Calculated properties

crystal  symmetry  system  theory  result
monoclinic NiCu5  C2/m, #12  +2% (001) biaxial strain  PET-OMAD-S (machine-learned potential)  strain energy 7.916 meV atom⁻¹; mean biaxial stress (tension positive) 5.448 GPa
tetragonal PbHfO2S  P4/mmm, #123  3 GPa  HSE06@PBE  computed band gap E_g 2.05 eV
IrCu2  I4/mmm  -1% biaxial strain in the (110) plane  LDA  mean density of states in a window of roughly ±0.2 eV centred on E_F 0.869 states/eV per atom; average v_F 3.883 10⁵ m/s; strain energy 2.256 meV atom⁻¹; mean biaxial stress (tension positive) -3.158 GPa
cubic Nb3TiO8  P-43m, #215  -  PBEsol  mass per unit volume 6.180 g/cc; mean nearest-neighbour (NN) spacing 1.965 angstrom; a-axis lattice constant 4.962 angstrom; mean bond length between the Nb site and its 8 nearest neighbours 2.155 angstrom